{"compound": "ordered Mg0.5Zn0.5Te", "space_group": "Cm, No. 8", "method": "DFT-PBEsol", "mean Te-site bond distance (CN = 4) [angstrom]": 2.708}
{"compound": "ordered Mg0.25Zn0.75Te", "space_group": "Cm, No. 8", "method": "DFT-PBE", "mean Te-site bond distance (CN = 4) [angstrom]": 2.715}
{"compound": "ZnTeO4", "space_group": "Pnma", "method": "DFT-PBE", "remark": "doubtful", "mean Te-site bond distance (CN = 4) [angstrom]": 1.859}
{"compound": "ordered Cd0.25Zn0.75Te", "space_group": "Cm, No. 8", "system": "external pressure of 12 GPa", "method": "DFT-PBE", "remark": "doubtful", "mean Te-site bond distance (CN = 4) [angstrom]": 2.617}
{"compound": "ordered Hg0.25Zn0.75Te", "space_group": "Cm, No. 8", "method": "DFT-PBEsol", "mean Te-site bond distance (CN = 4) [angstrom]": 2.673}
{"compound": "CdHgZnTe3 (cadmium mercury zinc telluride)", "space_group": "Cm, No. 8", "method": "DFT-r2SCAN", "mean Te-site bond distance (CN = 4) [angstrom]": 2.779}